Ca12MgZn6 (Im-3)
functional: r2SCAN meta-GGA
interband imaginary permittivity ε″ at 0.5 eV: 87
interband imaginary permittivity ε″ at 0.75 eV: 45
interband imaginary permittivity ε″ at 1 eV: 31
interband imaginary permittivity ε″ at 1.25 eV: 22
interband imaginary permittivity ε″ at 1.5 eV: 15
interband imaginary permittivity ε″ at 2 eV: 5.6

Ge2La6Ru (P-62m)
functional: r2SCAN meta-GGA
interband imaginary permittivity ε″ at 3 eV: 17
interband imaginary permittivity ε″ at 5 eV: 6.4